r2SCAN predicts that vacancy-mediated migration of La in VN (P-6m2) (substituting for V, as a complex with a vacant V site) (remark: a structure wasn't relaxed in its final electronic state) has a lanthanum Bader net charge in the minimum-energy state of 1.52 e, a La magnetic moment in the lowest-energy configuration of 0.03 Bohr magnetons, a defect-induced volume change upon relaxation, lowest-energy state of 13.8 Å^3, a shortest La–N interatomic distance in the most stable configuration of 2.20 angstrom and a shortest La–V interatomic distance in the most stable configuration of 2.85 angstrom.